{"formula": "monoclinic ClI2Ir", "sg": "C2/m", "case": "193Ir Mössbauer effect", "xc": "r2SCAN+rVV10", "electric quadrupole splitting at the iridium nucleus [mm/s]": 0.68, "zz component of the Ir electric-field-gradient tensor in its principal axis system [×10²¹ V/m²]": 4.22, "ηQ(Ir)": 0.49}
{"formula": "rhombohedral Na4PaSc3Se8", "sg": "R-3m", "xc": "r2SCAN", "average QTAIM charge of Na [e]": 0.86, "average QTAIM charge of Sc [e]": 1.78, "average QTAIM charge of Pa [e]": 2.03, "average QTAIM charge of Se [e]": -1.35}
{"formula": "orthorhombic ordered Mg0.5Zn0.5Te", "sg": "Pmn21", "xc": "r2SCAN+rVV10", "r.m.s. amplitude of vibration of tellurium parallel to the a axis at 298 K [angstrom]": 0.120, "rms displacement of Te along the b axis at 298 K [angstrom]": 0.116}
{"formula": "trigonal BiO6PdSb", "sg": "P-31c", "xc": "r2SCAN + SOC", "remark": "The undoped crystal's own electrons and holes change the coefficient by 10 μV/K or more up to 10¹⁸ per cm³ at 900 K, and the second set's often at heavier doping and lower temperature too. Those values hang on the gap, and on giving electrons and holes the same relaxation time. r2SCAN usually makes a gap too narrow. HSE06 gives these bands a gap of 2.10 eV", "intrinsic Seebeck coefficient along the a axis at 600 K [uV/K]": -153, "c-axis Seebeck coefficient αc (undoped, T = 600 K) [uV/K]": -71}
{"formula": "I41md NbP(001) on P63/mmc BaAgSb(10-10)", "xc": "r2SCAN+rVV10", "interfacial dipole shift [eV]": 0.89}
{"formula": "Mg4Pt2In3", "sg": "C2/m", "xc": "r2SCAN", "zz component of the Pt electric-field-gradient tensor in its principal axis system [×10²¹ V/m²]": -7.65, "ηQ(Pt)": 0.61}
{"formula": "SrCu3Pd4O12", "sg": "Im-3", "xc": "r2SCAN", "Weiss constant θ [K]": -133}
{"formula": "trigonal CaSr2", "sg": "P-3m1", "xc": "r2SCAN", "average QTAIM charge of Ca [e]": -0.65}
{"formula": "rhombohedral SeZn", "sg": "R3m", "xc": "r2SCAN + SOC", "undoped electrical conductivity over relaxation time at 900 K [×10¹⁸ per Ω m s]": 6.5e-05}
{"formula": "Nb2MoB6", "sg": "P6/mmm", "xc": "r2SCAN", "elastic stiffness constant C33 [GPa]": 429}
{"formula": "monoclinic IrKO8P2", "sg": "C2/m", "xc": "r2SCAN", "magnitude of the Ir quadrupole coupling constant [MHz]": 643, "highest nuclear quadrupole resonance frequency of iridium [MHz]": 335}
{"formula": "monoclinic ordered SiSe0.5S1.5", "sg": "Cm", "xc": "r2SCAN+rVV10 and r2SCAN", "hole Fröhlich parameter αh": 0.894, "binding energy of the hole polaron [meV]": 57, "hole polaron effective mass [m0]": 2.2}
{"formula": "monoclinic BaO8TeV2", "sg": "P21/c", "case": "La atom occupying a Ba lattice site, in the growth that favours it most", "xc": "r2SCAN with HSE06 band edges", "remark": "further charges may be stable", "defect formation energy at mid-gap [eV]": 0.89}
{"formula": "monoclinic AgLa3Sn", "sg": "C2/m", "xc": "r2SCAN", "zz component of the Ag electric-field-gradient tensor in its principal axis system [×10²¹ V/m²]": 5.34, "ηQ(Ag)": 0.39, "zz component of the Sn electric-field-gradient tensor in its principal axis system [×10²¹ V/m²]": 12.5, "ηQ(Sn)": 0.34}
{"formula": "monoclinic S6ScSr2Ta", "sg": "P21/c", "case": "holes", "xc": "HSE06 + SOC", "(S²σ/τ)_max at T = 600 K [×10¹⁰ W/(m K² s)]": 16, "(S²σ/τ)_max at T = 900 K [×10¹⁰ W/(m K² s)]": 29}
{"formula": "SrSnSi3O9", "sg": "P-6c2", "case": "Al on Sn's site, in the growth that favours it most", "xc": "r2SCAN with HSE06 band edges", "remark": "further charges may be stable", "defect formation energy at mid-gap [eV]": 0.79}
{"formula": "SrIr2Zn3", "sg": "Cmcm", "xc": "r2SCAN", "magnitude of the Ir quadrupole coupling constant [MHz]": 746, "highest nuclear quadrupole resonance frequency of iridium [MHz]": 378}
{"formula": "orthorhombic SSbY3", "sg": "Cmcm", "case": "121Sb Mössbauer effect", "xc": "r2SCAN+rVV10", "ηQ(Sb)": 0.29}
{"formula": "monoclinic OS2Y2", "sg": "P21/c", "case": "S interstitial", "xc": "r2SCAN with HSE06 band edges", "remark": "further charges may be stable", "photoluminescence linewidth at room temperature for recombination of a valence-band hole with the defect in charge state -2 [eV]": 0.54}
{"formula": "monoclinic CaCuScTe3", "sg": "P21/m", "xc": "r2SCAN + SOC", "remark": "The undoped crystal's own electrons and holes change the coefficient by 10 μV/K or more up to 10¹⁹ per cm³ at 600 K and up to 10²⁰ at 900 K, and the second set's often at heavier doping and lower temperature too. Those values, of which some even have their sign reversed, hang on the gap, and on giving electrons and holes the same relaxation time. r2SCAN usually makes a gap too narrow. HSE06 gives these bands a gap of 0.70 eV", "intrinsic thermopower at room temperature [uV/K]": 12}
{"formula": "monoclinic Cu2GeS2Te2Zn", "sg": "C2", "xc": "r2SCAN", "r.m.s. amplitude of vibration of germanium parallel to the a axis at 298 K [angstrom]": 0.090, "rms displacement of Ge along the b axis at 298 K [angstrom]": 0.092, "rms thermal displacement of Ge atoms parallel to c at 298 K [angstrom]": 0.093, "r.m.s. amplitude of vibration of tellurium parallel to the a axis at 298 K [angstrom]": 0.096, "rms displacement of Te along the b axis at 298 K [angstrom]": 0.096, "rms thermal displacement of Te atoms parallel to c at 298 K [angstrom]": 0.096}
{"formula": "monoclinic Au2In5La4", "sg": "P2/m", "case": "197Au Mössbauer effect", "xc": "r2SCAN", "electric quadrupole splitting at the gold nucleus [mm/s]": 2.78, "zz component of the Au electric-field-gradient tensor in its principal axis system [×10²¹ V/m²]": 25.9, "ηQ(Au)": 0.24}
{"formula": "Pm-3m NbO(110) on P41212 SiO2(100)", "xc": "r2SCAN+rVV10 with HSE06 band edges", "remark": "this method failed a lab check: a barrier's change between two metals on one substrate", "barrier height ΦBn [eV]": 2.68, "barrier height ΦBp [eV]": 4.87}
{"formula": "ZnSnSbP", "sg": "Cc", "xc": "r2SCAN+rVV10", "r.m.s. amplitude of vibration of zinc parallel to the a axis at 298 K [angstrom]": 0.112, "rms displacement of Zn along the b axis at 298 K [angstrom]": 0.113, "rms thermal displacement of Zn atoms parallel to c at 298 K [angstrom]": 0.113, "r.m.s. amplitude of vibration of tin parallel to the a axis at 298 K [angstrom]": 0.099, "rms displacement of Sn along the b axis at 298 K [angstrom]": 0.099, "rms thermal displacement of Sn atoms parallel to c at 298 K [angstrom]": 0.096}